First-principles data

1. CdMgSe$_{3}$Zn (Imm2): SCAN+rVV10 calculated bandgap 1.70 eV
2. Cu$_{2}$Nb(100) surface (I4/mmm), film thickness 8.1 Å: vdW-DF3-opt2 density of states within about 0.2 eV of the Fermi energy 0.792 states/eV per atom
3. BaP$_{2}$Pd$_{4}$Sn (P4/mmm), neutral Ba vacancy, pure-element reservoirs, 32-atom supercell: r2SCAN meta-GGA energy of formation 3.76 eV
4. Ba4Cu8TeSe7 (Pm): DFT (PBEsol) mean interatomic distance between tellurium and its 4 nearest neighbouring atoms 2.596 angstrom, mean interatomic distance between selenium and its 4 nearest neighbouring atoms 2.488 angstrom
5. InAlN2 (R3m), As substituting for N (next to 1 Al and 3 In), 1 in 16: HSE06 hybrid DFT calculated widest band gap in the vicinity of the Fermi level 0.383 eV, calculated energy of the lowest unoccupied state relative to the highest occupied state 0.383 eV; vs experimental value: Al0.5In0.5N (alloy, wurtzite, P63mc): optical gap = 2.56 eV (film, sputtered on sapphire, degenerate n-type 10^20-10^21 cm-3, Burstein-Moss shifted)
6. AsSbSnZn (Cc): DFT (PBEsol) cell volume per atom 27.9 Å³ per atom
7. Lu5SbTeO12 (P1): MACE-MPA-0+D3(BJ) (machine-learned potential) cell volume per atom 12.9 Å³ per atom
8. FeMn$_{3}$Ni$_{12}$ (Cmmm), neutral Ni vacancy (site 4 of 5), calculated in a cell of 32 atoms: BEEF-vdW density of states within about 0.4 eV of the Fermi energy 0.960 states/eV per atom, spin polarisation of the electronic states near the Fermi level -13.37 %, total spin moment per cell 39.04 Bohr magnetons, maximum site-projected spin moment 3.422 Bohr magnetons
9. C$_{4}$SiTiW$_{2}$(11$\bar{2}$0) surface (P3m1), film thickness 6.4 Å: HSE06 hybrid DFT (remark: doubtful: it includes the strain energy of another functional's geometry) surface energy γ 1.41 J m-2
10. Cu$_{2}$La$_{3}$Zn(110) surface (P4/mmm), film thickness 5.1 Å: r²SCAN+D4+SOC WF 2.66 eV
11. Au$_{2}$Pd$_{5}$Zn$_{2}$ (C2/m): SG4 calculated bandgap 0.00 eV
12. FeNaP (P4/nmm): r²SCAN+rVV10 density of states within about 0.2 eV of the Fermi energy 0.368 states/eV per atom
13. AsNiTi(001) surface (Pnma), film thickness 10.6 Å: DFT (PBEsol) surface energy γ 2.11 J m-2
14. AgCu$_{2}$Ir$_{8}$Pt (Imm2): r2SCAN meta-GGA cell volume per atom 14.2 Å³ per atom
15. CaMgY$_{2}$(110) surface (P4/mmm), film thickness 5.3 Å: HSE06 hybrid DFT density of states within about 0.2 eV of the Fermi energy 0.695 states/eV per atom
16. CHf$_{3}$N$_{6}$Zr$_{4}$ (P1), neutral Zr vacancy (site 1 of 4), pure-element reservoirs, 28-atom supercell: PET-MAD-S 1.6 (machine-learned potential) energy of formation 3.23 eV
17. Al$_{6}$MoNb (C2/m): r2SCAN meta-GGA a-axis lattice constant 9.227 angstrom, lattice parameter b 3.888 angstrom, unit-cell parameter c 7.494 angstrom, density ρ 4.741 g/cm3, average nearest-neighbor distance ⟨d$_{NN}$⟩ 2.685 angstrom, lattice parameter β (conventional cell) 114.0 deg
18. RaSr2F6 (I4/mmm), (100) surface, 4.2 Å film: HSE12 E$_{vac}$ − E$_{VBM}$ 8.63 eV
19. Bi$_{3}$Pd$_{4}$ (I4/mmm): r2SCAN meta-GGA density of states within about 0.2 eV of the Fermi energy 0.316 states/eV per atom, Voigt–Reuss–Hill shear modulus 22.24 GPa, VRH Young's modulus 62.46 GPa, elastic constant C$_{11}$ 130.8 GPa, elastic constant C$_{12}$ 102.2 GPa, elastic constant C$_{13}$ 90.44 GPa
20. Mg$_{3}$Os$_{6}$Ta$_{2}$Ti (Cmmm): HSE06 hybrid DFT E$_{form}$ -0.23 eV atom⁻¹
21. Al$_{2}$CuMo$_{5}$ (P$\bar{4}$m2), neutral Cu on the Al site, calculated in a cell of 32 atoms: r2SCAN meta-GGA mean outward relaxation of the nearest neighbours around the defect -0.013 angstrom, largest host-atom relaxation distance 0.030 angstrom
22. Co$_{4}$Fe$_{3}$Mn$_{2}$Ni$_{3}$ (Cm), neutral Co vacancy (next to 5 Co, 4 Mn and 3 Ni), calculated in a cell of 36 atoms: r2SCAN meta-GGA density of states within about 0.4 eV of the Fermi energy 0.776 states/eV per atom, spin polarisation of the electronic states near the Fermi level -53.25 %, total spin moment per cell 69.76 Bohr magnetons, maximum site-projected spin moment 3.307 Bohr magnetons
23. Pt$_{3}$S$_{3}$Se$_{5}$Sn (Pm), neutral Pt vacancy (next to 1 S and 5 Se), calculated in a cell of 24 atoms: r²SCAN+D3(BJ) mean outward relaxation of the nearest neighbours around the defect -0.140 angstrom, largest host-atom relaxation distance 0.685 angstrom
24. LaSiZn$_{3}$ (I4mm): DFT (PBEsol) lowest Γ-point phonon frequency excluding acoustic modes (imaginary reported as negative) 92.28 cm-1